{"formula": "La₃Pd₈Zn", "sg": "R3m", "xc": "r2SCAN meta-GGA", "field gradient Vzz (Zn) [×10²¹ V/m²]": -4.03, "field gradient's asymmetry (Zn)": 0.00, "quadrupole coupling size (Zn) [MHz]": 11.9, "highest NQR line (Zn) [MHz]": 3.57}
{"formula": "Ni₃SnSe₂S₂", "sg": "C2", "xc": "r2SCAN meta-GGA", "calculated band gap with spin-orbit coupling [eV]": 0.00}
{"formula": "LaFeCoSi₂", "sg": "I-4m2", "xc": "r2SCAN meta-GGA", "largest spin moment within a sphere [μB]": 1.41}
{"formula": "Co₂PtSi₂", "sg": "P4/mbm", "xc": "r2SCAN meta-GGA", "electrons per atom (filled shells, Co 3d)": 8.1, "band centre from the Fermi level (filled shells, Co 3d) [eV]": -2.07, "electrons per atom (filled shells, Pt 5d)": 9.0, "band centre from the Fermi level (filled shells, Pt 5d) [eV]": -4.08, "electrons per atom (filled shells, Si 3p)": 2.9, "band centre from the Fermi level (filled shells, Si 3p) [eV]": -5.32}